DFT results

Q: What does PET-OMAD-S (machine-learned potential) give for L12 Rh$_3$Ti (uniaxial [001] strain of +3%, laterally clamped)?
A: The lowest zone-center optical phonon frequency (negative if imaginary) is 150.4 1/cm.

Q: What does PBEsol give for CuIrSrZn (R3m, #160) (uniaxially strained by -1.5% along [1$\bar{1}$00])?
A: The lowest zone-center optical phonon frequency (negative if imaginary) is 64.15 1/cm.

Q: What does PBEsol give for CdHgMg$_2$Te$_4$ (P3m1, #156) (-1% isotropic strain within the (0001) plane)?
A: The lowest zone-center optical phonon frequency (negative if imaginary) is 20.67 1/cm.

Task: estimate the PBEsol result for FeNaS$_3$ (R$\bar{3}$, #148) (-1% isotropic strain within the (0001) plane).
Answer: lowest zone-center optical phonon frequency (negative if imaginary) 47.62 1/cm

Q: What does r2SCAN give for Al$_4$CdP$_4$Se (R3m, #160)?
A: The lowest zone-center optical phonon frequency (negative if imaginary) is 41.87 1/cm, the lattice thermal conductivity (κ$_{xx}$ + κ$_{yy}$ + κ$_{zz}$)/3 at 300 K is 16.92 W/m-K, the lattice thermal conductivity κ$_⊥$ (normal to c) at 300 K is 22.85 W/m-K and the isotopically pure lattice thermal conductivity κ$_{pure}$ at 300 K, averaged over x, y and z is 17.25 W/m-K.

Task: estimate the r2SCAN result for Cr$_4$In (I4/m, #87).
Answer: lowest zone-center optical phonon frequency (negative if imaginary) 174.3 1/cm

Task: estimate the PBEsol result for LiInAs (P-3m1).
Answer: lowest zone-center optical phonon frequency (negative if imaginary) 50.34 1/cm

Task: estimate the HSE06 result for VIr3 (Pm-3m) (+1.5% uniaxial strain along [001]).
Answer: lowest zone-center optical phonon frequency (negative if imaginary) 98.80 1/cm

Q: What does r2SCAN give for KNa$_2$OPS$_3$ (Cm, #8) (under 1.5 GPa)?
A: The lowest zone-center optical phonon frequency (negative if imaginary) is 79.34 1/cm, the mean clamped-ion dielectric constant is 3.312 and the n$_∞$ (orientational average) is 1.820.

Q: What does r2SCAN give for BaGa$_2$Se$_2$Te$_2$ (Cccm, #66)?
A: The lowest zone-center optical phonon frequency (negative if imaginary) is 29.10 1/cm, the lattice thermal conductivity (κ$_{xx}$ + κ$_{yy}$ + κ$_{zz}$)/3 at 300 K is 1.414 W/m-K and the isotopically pure lattice thermal conductivity κ$_{pure}$ at 300 K, averaged over x, y and z is 1.432 W/m-K.

Task: estimate the PBEsol result for O$_2$RbRh (R$\bar{3}$m, #166).
Answer: lowest zone-center optical phonon frequency (negative if imaginary) 99.98 1/cm, lattice thermal conductivity (κ$_{xx}$ + κ$_{yy}$ + κ$_{zz}$)/3 at 300 K 25.54 W/m-K, lattice thermal conductivity κ$_⊥$ (normal to c) at 300 K 34.25 W/m-K, c-axis lattice thermal conductivity at 300 K 8.129 W/m-K, isotopically pure lattice thermal conductivity κ$_{pure}$ at 300 K, averaged over x, y and z 26.09 W/m-K and mean clamped-ion dielectric constant 7.194

Task: estimate the PET-OMat-S+D3(BJ) (machine-learned potential) result for Cd$_3$Hg$_3$SeTe$_5$ (Pmm2, #25).
Answer: lowest zone-center optical phonon frequency (negative if imaginary) 14.55 1/cm, lattice thermal conductivity (κ$_{xx}$ + κ$_{yy}$ + κ$_{zz}$)/3 at 300 K 0.608 W/m-K and isotopically pure lattice thermal conductivity κ$_{pure}$ at 300 K, averaged over x, y and z 0.609 W/m-K

Task: estimate the r2SCAN result for AlAs$_5$Ga$_2$In$_2$ (I$\bar{4}$m2, #119).
Answer: lowest zone-center optical phonon frequency (negative if imaginary) 49.45 1/cm

Task: estimate the r2SCAN result for KLuO2 (P63/mmc) (+2.25% shear strain between [1-100] and [11-20]).
Answer: lowest zone-center optical phonon frequency (negative if imaginary) 41.92 1/cm

Task: estimate the WC result for Al$_2$Mg$_6$N (Fm$\bar{3}$m, #225).
Answer: lowest zone-center optical phonon frequency (negative if imaginary) 115.7 1/cm

Q: What does MACE-MPA-0 (machine-learned potential) give for CNVZr (P4/nmm, #129)?
A: The lowest zone-center optical phonon frequency (negative if imaginary) is 106.2 1/cm.

Q: What does MACE-MPA-0 (machine-learned potential) give for Ga2B4As3Bi3 (P3m1)?
A: The lowest zone-center optical phonon frequency (negative if imaginary) is 33.08 1/cm.

Task: estimate the PBEsol result for Ba$_2$O$_6$SnTi (Fm$\bar{3}$m, #225) (under 1.5 GPa).
Answer: lowest zone-center optical phonon frequency (negative if imaginary) 122.9 1/cm, lattice thermal conductivity (κ$_{xx}$ + κ$_{yy}$ + κ$_{zz}$)/3 at 300 K 7.584 W/m-K and isotopically pure lattice thermal conductivity κ$_{pure}$ at 300 K, averaged over x, y and z 7.656 W/m-K

Q: What does PET-MAD-S 1.6 (machine-learned potential) give for scheelite-type GeO$_4$Zr (+0.75% isotropic strain within the (001) plane)?
A: The lowest zone-center optical phonon frequency (negative if imaginary) is 165.0 1/cm.

Q: What does r2SCAN give for MoPtW$_2$ (P4/mmm, #123)?
A: The lowest zone-center optical phonon frequency (negative if imaginary) is 125.2 1/cm, the phonon contribution to the basal-plane electrical resistivity at 300 K is 15.00 uOhm cm, the c-axis ρ$_e$-ph at 300 K is 15.98 uOhm cm, the total EPC strength λ is 0.726 and the electron mean free path (EMFP) at 300 K is 4.575 nm.

Task: estimate the SevenNet-0 (machine-learned potential) result for AsCd$_2$I (I$\bar{4}$2d, #122).
Answer: lowest zone-center optical phonon frequency (negative if imaginary) 13.20 1/cm

Q: What does r2SCAN give for Na2Bi2O2SSe (P4mm) (+1.5% uniaxial strain along [001], other dimensions held)?
A: The lowest zone-center optical phonon frequency (negative if imaginary) is -44.40 1/cm, the mean clamped-ion dielectric constant is 7.200 and the n$_∞$ (orientational average) is 2.683.

Q: What does LDA give for Ag$_2$BGaO$_4$ (I$\bar{4}$, #82)?
A: The lowest zone-center optical phonon frequency (negative if imaginary) is 55.06 1/cm.

Q: What does HSE06 give for Al$_2$As$_2$InSb (Pm, #6)?
A: The lowest zone-center optical phonon frequency (negative if imaginary) is 34.45 1/cm.